Crystal & Space group & Case & Method & Lowest optical phonon at the zone centre (negative if imaginary) [cm⁻¹] & Mean electronic relative permittivity & Long-wavelength refractive index (mean over directions) & Birefringence (extraordinary less ordinary index) \\
\hline
K3ScNb2O8 & P-3m1 & on the lattice of K3LuNb2O8 & DFT (r2SCAN) & 16.90 & 3.165 & 1.779 & 0.004 \\